* Mg₂CdZnSeS₃ in Pm, no. 6: OFR2 orientationally averaged effective hole mass (harmonic average) 0.541 mₑ, enthalpy of mixing ΔH_mix from the Amm2 end members Mg₂CdZnSe₄ and Mg₂CdZnS₄ 6.956 meV atom⁻¹
* LaAu₂Zn₂B in P4/mmm, no. 123: HSE06 average DOS within approximately ±0.2 eV of the Fermi level 0.489 states/eV per atom
* Be₂Al₂Si₂P₃N₃ in P1, no. 1: DD-r²SCANH calculated band gap 1.91 eV
* CoCuAl₂ in Imm2, no. 44: PBEsol lowest optical phonon frequency at Γ (imaginary shown as negative) 166.6 cm⁻¹
* TlInBr₃ in R3, no. 146: LDA calculated band gap 1.04 eV
* Ca₅Se₄Te in I4/m, no. 87: WC (remark: doubtful: it includes the strain energy of another functional's geometry) formation energy from the elements -1.96 eV/atom
* NiTe₂ in Pnnm, no. 58: PBEsol+DMFT largest persistent d-electron local moment in the paramagnet 0.121 μB, maximum equal-time d-shell moment 1.010 μB, quasiparticle mass enhancement 1.253
* Ba₂OTe in P4/nmm, no. 129: PBEsol G_Hill 16.76 GPa, Young's modulus E in the Hill approximation 44.03 GPa, c11 63.41 GPa, c12 46.96 GPa, c13 14.98 GPa
* Sn3NiN in Cmcm: HSE06 average DOS within approximately ±0.2 eV of the Fermi level 0.291 states/eV per atom
* Na₂CuAsS₄ in I4̄2m, no. 121, on the lattice of Na2CuSbS4: HSE06 (remark: without LO-TO splitting) highest optical phonon frequency at Γ 387 cm⁻¹
* NaAlP₂Se₃S₃ in P1, no. 1: r²SCAN+D3(BJ)-ATM calculated band gap 2.59 eV
* Cu5In in C2/m, +1.5% biaxial strain in the (001) plane: PET-OMat-S (machine-learned potential) lowest optical phonon frequency at Γ (imaginary shown as negative) 75.10 cm⁻¹
* WMo₂AlN₄ in P3m1, no. 156: PBEsol average DOS within approximately ±0.2 eV of the Fermi level 0.599 states/eV per atom
* RbK₂TlI₄ in P2/m, no. 10: SevenNet-l3i5 (machine-learned potential) bulk modulus 11 GPa
* GeBiF₅ in C2/c, no. 15: PBEsol cell volume per atom 19.4 Å^3/atom
* Ti₃Co₂In₃ in P6̄2m, no. 189: HSE06 formation energy from the elements -0.16 eV/atom